Crystal, Symmetry, System, Method, Remark, Result
Zn4GeSiO8, P3m1, -, PBEsol, -, electron band mass 0.28 m_e
Hf5N5O2, C2/m, -0.5% uniaxial strain along [010], SCAN, -, density of states N(E) averaged over approximately E_F ± 0.4 eV 0.099 states/eV per atom
CaSrPI, P4/mmm, -, PBEsol, -, bulk modulus 39 GPa
SnGeSi, C2/m, "(001) biaxial strain, ε = +0.5%", GFN1-xTB (tight binding), -, volume per atom 26 Å^3/atom
Ga2In2SSe3, -, "sheet, in-plane strain: +2.4%, biaxial", PW91, doubtful, ionization potential (IP) 6.0 eV
tungsten molybdenum nitride WMo2N3, Cm, -, r2SCAN, -, ρ 11.51 g/cm^3; mean nearest-neighbor separation 2.165 Å; cell length a 12.46 Å; lattice constant b 2.844 Å; lattice constant c 7.557 Å; angle β between the conventional lattice vectors a and c 115.8 deg
Al3Ga5Se6S2, P3m1, -, LDA, doubtful, electron band mass 0.18 m_e
nickel cobalt boride Ni3CoB4, Pm, -, PBEsol, -, density of states N(E) averaged over approximately E_F ± 0.2 eV 0.529 states/eV per atom
spinel Cr2CdS4, -, ↑↓↑↓ spin stacking of (001) planes, vdW-DF-cx, -, theoretical minimum direct band gap 1.060 eV
KAsCO, R3m, -, SevenNet-0 (machine-learned potential), -, softest optical mode frequency at q = 0 (negative if unstable) -27.36 1/cm
hafnium tin oxide Hf3SnO8, P-4m2, -, PBEsol, -, "softest optical mode frequency at q = 0 (negative if unstable) -51.14 1/cm; relative permittivity ε_r (electronic contribution, averaged over directions) 5.169"
Ga4TeSe2S, -, sheet, WC, -, hole effective mass (harmonic mean over directions) 0.212 m_e
Ca-Ti-Co compound CaTiCo10, P6/mmm, "(0001) biaxial strain, ε = -1.5%", PBE, doubtful, ε_⊥ (normal to the (0001) plane) 0.998 %
AuSbCl2I2, P3m1, -, revPBE+D3(BJ), -, density of states N(E) averaged over approximately E_F ± 0.2 eV 0.602 states/eV per atom
TiGePTe2, -, "sheet, in-plane strain: -2%, biaxial", r2SCAN, doubtful, electron work function 4.8 eV
Ti-Ta-Al compound TiTaAl6, C2/m, -, r2SCAN, -, mean bond length between the Ta site and its 12 nearest neighbours 2.819 Å